Calculated properties

[transition-state theory on rev-vdW-DF2//r²SCAN+rVV10] clean TiN(100) surface, MoO2Cl2 adsorbed on a full inhibitor layer of butanoic acid (bound by nPrCOOH → C4H7O2* + ½ H2; 5.6 per nm²), in-plane cell area 1.78 nm² (remark: not checked against measurements; the adsorbed precursor is ionized, so this holds only at about one per cell; with estimated vibrations): Arrhenius activation energy of molecular desorption (400 °C) = 0.46 eV, log10 of the rate constant of molecular desorption in s⁻¹ (250 °C) = 12.0, log10 of the rate constant of molecular desorption in s⁻¹ (400 °C) = 13.0